Computed values

Task: estimate the r2SCAN ΔSCF on r2SCAN+rVV10 geometries result for an Al atom (bonded to 3 Cl, and to O of the surface) of intact adsorbed AlCl3 on amorphous Al2O3 with 7.2 OH per nm² (coverage 0.90 per nm²) (remark: its lab check passed, but had no case like this; one small patch, and a learned potential made the glass; the surface is metastable, as it has a lower form; its calibration, in a metal, may not carry over; a bond of the surface opens).
Answer: core-level Al 2p3/2 binding energy (from the vacuum level of the adsorbate-free surface, calibrated to one measured line) 80.04 eV